Calculated properties

[DFT (LDA)] ordered Sn0.25Ge0.75S0.25Te0.5Se0.25 (P1) (remark: doubtful: it includes the strain energy of another functional's geometry): energy of mixing from SnGe3STe3 and SnGe3SSe3 in the Pm structure = -3.161 meV/atom